Simulation summary

According to G₀W₀@r²SCAN, the lithium magnesium selenide Li<sub>2</sub>MgSe<sub>2</sub> (space group P-3m1) (start: r²SCAN) has a least direct gap by G0W0 from r2SCAN of 4.67 eV and an excess of the least direct gap over the band gap by G0W0 from r2SCAN of 0.00 eV.
According to r2SCAN, the (112) surface of Be2PoTe (space group I-42d) has a surface energy of 0.54 J/m2.